{"formula": "4H-SiC", "case": "gallium–boron complex (Ga_Si–B_Si), charge-state-specific ground-state geometry", "xc": "r2SCAN", "remark": "the pair may not be bound; not checked against measurements", "relaxation volume (charge -2, Fermi level at the valence band top) [Å³]": -1.6, "relaxation volume (charge -2, Fermi level at the conduction band bottom) [Å³]": -2.3, "slope of the formation energy with tensile biaxial strain in the (001) plane (charge -2, Fermi level at the valence band top) [meV/%]": 108, "slope of the formation energy with tensile strain under uniaxial stress along [100] (charge -2, Fermi level at the valence band top, minimum over orientations) [meV/%]": 38, "slope of the formation energy with tensile strain under uniaxial stress along [100] (charge -2, Fermi level at the valence band top, maximum over orientations) [meV/%]": 49}